| Compound | Space group | Case | Method | Result |
|---|---|---|---|---|
| CeLaFe2Si2 | P4mm | - | DFT-PBEsol | unit-cell parameter a 4.018 Å; cell length c 6.819 Å; mass density 6.740 g cm⁻³; average nearest-neighbor distance ⟨dNN⟩ 2.511 Å |
| Rb3K3Au2O2 | P-4m2 | -2.4% uniaxial strain along [110] | SevenNet-l3i5 (machine-learned potential) | atomic volume 32.4 Å³ per atom |
| AgBiO2 | C2/c | on the lattice of KBiO2 | DFT-PBE | average nearest-neighbor distance ⟨dNN⟩ 2.087 Å; mean bond length between the Ag site and its 6 nearest neighbours 2.924 Å |
| Ga₃AlAs₄ | Amm2 | -4.5% uniaxial strain along [001] | PET-OMat-S+D3(BJ) (machine-learned potential) | atomic volume 22.6 Å³ per atom |
| IrRhCo₂ | Cm | +1% uniaxial strain along [010] | DFT-PBEsol | net magnetization 0.63 μB per atom |
| B2 MnZn | Pm3̄m | +0.8% biaxial strain in the (001) plane | optB88-vdW | net magnetization 0.00 μB per atom |
| SnHf₃O₈ | P3m1 | +0.8% biaxial strain in the (0001) plane | DFT (LDA) | me* 1.09 m_e |
| AuGaS₂ | P6̄m2 | - | PBE+rVV10L | average DOS within approximately ±0.2 eV of the Fermi level 0.283 states/eV per atom |